Calculated properties

* In₂AlSb₃(001) slab in I-4m2, #119: r2SCAN+rVV10 E_surf 0.73 J m-2
* Zr₂Ru₅Si₃(041) slab in Cmc2₁, #36: r²SCAN E_surf 2.28 J m-2
* As₂Te₂S(40-1) slab in C2/m, #12: r2SCAN+rVV10 E_surf 0.26 J m-2
* chalcopyrite ZnGeSb₂(112) slab: r2SCAN+rVV10 (remark: may be polar) E_surf 0.72 J m-2